DFT results

When Vac_Sc (q = 0) in ScZn2 (#194) (zinc-rich, 36 atoms/cell) is calculated with HSE06 (remark: doubtful: it includes the strain energy of another functional's geometry), the E_f is 0.6 eV.